- SiO2 (amorphous), reaction Si-O + HF → Si-F + H-O of one molecule with one Si-O bond, at the bond with the lowest transition state found: r²SCAN+rVV10 (remark: barely checked against measurements; a learned potential made the glass; probably about 0.2 eV too low, to judge by coupled cluster on molecules) activation energy relative to the molecule's lowest-energy state next to the bond 0.90 eV
- H-capped silicon (100)-(2×1) surface, one H on each atom of the dimers, reaction Hacac → acac* + H* (by O-H scission, opening one of the surface's Si-Si bonds; Hacac = acetylacetone (enol)), 1.18 nm² cell: HSE06-D3(BJ)//r²SCAN+rVV10 (remark: r2SCAN+rVV10 missed its lab check on barriers; the saddle may be that of another motion) barrier height measured from the adsorbed state 1.33 eV, ETS relative to the separated reactants 0.90 eV